Simulation summary

## Rb3Cd2FeCl9 (C2/m)
DFT-HSE06 results
calculated VBM–CBM gap: 2.75 eV

## C6H5NS4 (P2_1/c)
DFT-HSE06 results
calculated VBM–CBM gap: 2.97 eV

## Ba2OClF (P3m1)
DFT-HSE06 results
calculated VBM–CBM gap: 4.71 eV

## Na6Si2S7 (C2/c)
DFT-HSE06 results
calculated VBM–CBM gap: 4.27 eV

## Cs2K2SI2 (I4/mmm)
DFT-HSE06 results
calculated VBM–CBM gap: 2.52 eV

## Tl2CdRuO6 (R3)
DFT-HSE06 results
calculated VBM–CBM gap: 0.00 eV

## Ca3Pd4P4 (Immm)
DFT-r2SCAN results
calculated VBM–CBM gap: 0.00 eV

## Pd2Ag5 (C2/m)
DFT-r2SCAN results
calculated VBM–CBM gap: 0.00 eV

## HgSnPo (P4/nmm)
DFT-HSE06 results
calculated VBM–CBM gap: 0.00 eV

## Tl3CrS3 (P2_1/m)
DFT-HSE06 results
calculated VBM–CBM gap: 0.72 eV

## TiRuRhAl (F-43m)
DFT-HSE06 results
calculated VBM–CBM gap: 0.48 eV

## CaFeV(P2O7)2 (P1)
DFT-HSE06 results
calculated VBM–CBM gap: 2.58 eV